- HfO2/SiO2 on Si0.75Ge0.25(001) strained to Si, added Br atom (bonded to 1 Si at 2.25 Å; 0.5 Å into the amorphous SiO2 from the Si0.75Ge0.25/SiO2 interface at the channel's upper face) at a Si dangling bond (backed by one Ge, one O and one Si) with added Br (charge 0; 0.2 Å into the Si0.75Ge0.25 from the Si0.75Ge0.25/SiO2 interface at the channel's upper face) in a stack: HSE06 (remark: one small model of the interface; the alloy is an ordered stand-in) IAO partial charge on Br in the ground state -0.20 e